Neutral V_Ag (site 3 of 3) in Ag3La4Pd in Pmm2, orthorhombic (32-atom simulation cell, with respect to the elemental phases) was studied in DFT-HSE06 (remark: doubtful: it includes the strain energy of another functional's geometry), where its formation energy E_f equals 1.2 eV. Within r2SCAN+rVV10, Co2N2Sr(100) surface in I4/mcm, tetragonal (thickness t = 9.0 Å) is found to have a calculated VBM–CBM gap of 0.0 eV. Cl_O in HfOZr3 in R-3m, rhombohedral (1 out of 7) was studied in SevenNet-0 (machine-learned potential), where its substitution energy E_sub equals 4.3 eV. Cd_Au in AgAuBaS2 in C2/m, monoclinic (1 out of 6) was studied in DFT-HSE06 (remark: doubtful: it includes the strain energy of another functional's geometry), where its substitution energy E_sub equals 1.0 eV. Neutral Na_Hf in BiHf2NaO6 in C2/m, monoclinic (30-atom simulation cell) was studied in DFT-HSE06, where its calculated largest gap near EF equals 2.017 eV and its calculated electronic gap between occupied and empty levels equals 0.000 eV. Bi2O2Se in C2/c, monoclinic was studied in DFT-PBEsol, where its K0 equals 64 GPa. Within DFT-PBEsol, neutral V_S (site 2 of 3) in ordered PbCdS1.5Te0.5 in P1, triclinic (32-atom simulation cell) is found to have a calculated largest gap near EF of 0.211 eV and a calculated electronic gap between occupied and empty levels of 0.000 eV. Within vdW-DF2, P_Se in Cd2Cs2OSe2 in C2/m, monoclinic (1 out of 8) is found to have a total spin magnetic moment of the cell of 1.001 μ_B and a maximum spin magnetic moment on a single atom of 0.266 μ_B. MnPt6Ti5(001) surface in Immm, orthorhombic (thickness t = 17.6 Å) was studied in DFT-r2SCAN (remark: doubtful), where its average nearest-neighbor distance ⟨dNN⟩ equals 2.728 Å, its z_max − z_min of the slab's atomic positions equals 16.27 Å and its minimum distance between any two atoms equals 2.652 Å. Within WC, the (10-10) surface of RbNiBr3 in P63/mmc (12.5 Å film) (remark: not the ground state) is found to have a maximum spin magnetic moment on a single atom of 1.376 μ_B. Within DFT (LDA), Ag3Pd in P6_3/mmc, hexagonal is found to have a density of states N(E) averaged over approximately EF ± 0.4 eV of 0.297 states/eV per atom. As_Ge in ordered Mn2FeGe0.5Si0.5 in P-4m2, tetragonal (1 out of 4) was studied in DFT-PBEsol (remark: doubtful), where its density of states N(E) averaged over approximately EF ± 0.4 eV equals 0.602 states/eV per atom, its spin polarization near the Fermi level equals 64.09 %, its total spin magnetic moment of the cell equals 17.08 μ_B and its maximum spin magnetic moment on a single atom equals 2.371 μ_B. N_O (site 1 of 3) in Fe4O11Sr4 in Cmmm, orthorhombic (1 out of 22) was studied in DFT-r2SCAN (remark: not the ground state), where its density of states N(E) averaged over approximately EF ± 0.4 eV equals 0.183 states/eV per atom, its spin polarization near the Fermi level equals -43.34 %, its total spin magnetic moment of the cell equals 33.7 μ_B and its maximum spin magnetic moment on a single atom equals 3.736 μ_B. ordered W0.25Mo0.75S0.75Se1.25 in Cm, monoclinic was studied in PBEsol0, where its calculated largest gap near EF equals 2.070 eV and its calculated electronic gap between occupied and empty levels equals 2.070 eV. Sn_Al (site 3 of 6) in Al6Cu3Ru in P3m1, trigonal (1 out of 24) was studied in DFT-r2SCAN, where its density of states N(E) averaged over approximately EF ± 0.4 eV equals 0.197 states/eV per atom. Within r2SCAN+D3(BJ), neutral V_Ag in AgMg6Rh in I4/mmm, tetragonal (72-atom simulation cell, with respect to the elemental phases) is found to have a formation energy E_f of 0.5 eV. Within r2SCAN-L, SrAuP in P-6m2 is found to have a density of states N(E) averaged over approximately EF ± 0.4 eV of 0.172 states/eV per atom. Within DFT-r2SCAN, Ir4NiRu4 in I4/mmm, tetragonal is found to have an a-axis lattice constant of 8.039 Å, a cell parameter along the c axis of 3.774 Å, a density ρ of 16.77 g/cm³, an average nearest-neighbor distance ⟨dNN⟩ of 2.630 Å and a minimum distance between any two atoms of 2.587 Å. Within r2SCAN+D3(BJ), SbSe3Sn in R-3, rhombohedral is found to have a heat of formation of -0.3 eV/atom. Co3Sc2Ta in P4/mmm, tetragonal was studied in DFT-r2SCAN, where its c13 equals 75.97 GPa, its c33 equals 239.4 GPa, its c44 equals 76.47 GPa, its maximum spin magnetic moment on a single atom equals 1.299 μ_B, its Poisson's ratio (Hill) equals 0.257 and its longitudinal sound velocity vl (polycrystalline) equals 5.376 km s⁻¹. Within DFT-PBEsol, neutral V_Ga (site 3 of 5) in Ga5InSb6 in P3m1, trigonal (48-atom simulation cell, with respect to the elemental phases) (remark: doubtful) is found to have a formation energy E_f of 1.9 eV. CoFe5Pt4 in Pmmm, orthorhombic was studied in DFT-PBEsol, where its heat of formation equals -0.1 eV/atom. Within DFT-PBEsol, the (100) surface of Pt2GeSi in Pmma (4.9 Å film) is found to have a surface energy γ of 0.8 J/m2. AlB2-type B2Zr(10-11) surface in P6/mmm, hexagonal (thickness t = 6.5 Å) was studied in DFT-r2SCAN, where its density of states N(E) averaged over approximately EF ± 0.2 eV equals 0.299 states/eV per atom.